Computed values

| Crystal | Symmetry | Theory | Reflectance (450 nm) [%] | Reflectance (550 nm) [%] | Reflectance (633 nm) [%] | Reflectance (650 nm) [%] |
|---|---|---|---|---|---|---|
| rhombohedral BaMgAg2 | R3m, No. 160 | r2SCAN | 61 | 65 | 70 | 70 |